When tantalum trialuminide (Al₃Ta) (space group I4/mmm, No. 139) (D0_22 structure, 0.2 at.% excess Al) is calculated with r²SCAN + transition-state theory with r²SCAN vibrations (remark: this method missed its lab check on diffusion in compounds; a lower path may exist), the Arrhenius activation energy at 300 °C of the net-transport (not tracer) diffusivity of Ta (in the basal plane) is 4.53 eV, the log10 of the net-transport (not tracer) diffusivity of Ta in cm²/s at 100 °C (in the basal plane) is -62.5, the log10 of the net-transport (not tracer) diffusivity of Ta in cm²/s at 300 °C (in the basal plane) is -41.1, the log10 of the net-transport (not tracer) diffusivity of Ta in cm²/s at 400 °C (in the basal plane) is -35.2, the prefactor of the net-transport (not tracer) diffusivity of Ta (in the basal plane) is 0.05 cm²/s and the activation volume of the net-transport (not tracer) diffusivity of Ta (in the basal plane) is 0.82 atomic volumes.
We ran PBEsol + transition-state theory with r²SCAN vibrations on tantalum disilicide (TaSi₂) (space group P6₂22, No. 180) (Ta excess of 0.2 at.%) (remark: the same calculation in r2SCAN missed its lab check on diffusion in compounds; a lower path may exist) and found that its Arrhenius activation energy at 300 °C of the net-transport (not tracer) diffusivity of Ta (along c) is 1.64 eV, its log10 of the net-transport (not tracer) diffusivity of Ta in cm²/s at 100 °C (along c) is -27.0, its log10 of the net-transport (not tracer) diffusivity of Ta in cm²/s at 300 °C (along c) is -19.3 and its log10 of the net-transport (not tracer) diffusivity of Ta in cm²/s at 400 °C (along c) is -17.1.
We ran r²SCAN + transition-state theory with r²SCAN vibrations on ditantalum silicide (Ta₂Si) (space group I4/mcm, No. 140) (Si excess of 0.2 at.%) (remark: this method missed its lab check on diffusion in compounds; a lower path may exist) and found that its Arrhenius activation energy at 300 °C of the net-transport (not tracer) diffusivity of Ta (along c) is 4.47 eV, its log10 of the net-transport (not tracer) diffusivity of Ta in cm²/s at 100 °C (along c) is -65.0, its log10 of the net-transport (not tracer) diffusivity of Ta in cm²/s at 300 °C (along c) is -44.0, its log10 of the net-transport (not tracer) diffusivity of Ta in cm²/s at 400 °C (along c) is -38.1, its prefactor of the net-transport (not tracer) diffusivity of Ta (along c) is 2e-05 cm²/s and its activation volume of the net-transport (not tracer) diffusivity of Ta (along c) is 0.99 atomic volumes.